Computed values

Compound  Symmetry  Case  Theory  Result
orthorhombic GdO3Sc  -  -  GGA-PBEsol  maximum first-shell bond length around gadolinium 2.853 Å
GdGe2Y  Amm2  (100) biaxial strain, ε = -0.5%  GGA-PBEsol  maximum first-shell bond length around gadolinium 3.181 Å; perpendicular strain ε⊥ along the (100) normal 0.316 %